Simulation summary

1. CsCl-type ScZn: r2SCAN average DOS within approximately ±0.2 eV of the Fermi level 0.762 states/eV per atom, mean magnitude of the group velocity on the Fermi surface 4.210 10⁵ m/s
2. Na2CrSnI6 in #146: r2SCAN average DOS within approximately ±0.2 eV of the Fermi level 0.377 states/eV per atom, DOS spin polarization near E_F 100 %, largest atomic spin magnetic moment 3.922 μ_B
3. IrCuAl2 in Fm-3m: r2SCAN+rVV10 average DOS within approximately ±0.2 eV of the Fermi level 0.344 states/eV per atom, mean magnitude of the group velocity on the Fermi surface 8.510 10⁵ m/s
4. Nb3Rh in Pm-3n, -1% uniaxial strain along [110]: HSE06 average DOS within approximately ±0.2 eV of the Fermi level 0.390 states/eV per atom, strain energy per atom 1.238 meV/atom, σ_uniaxial (tensile > 0) -2.405 GPa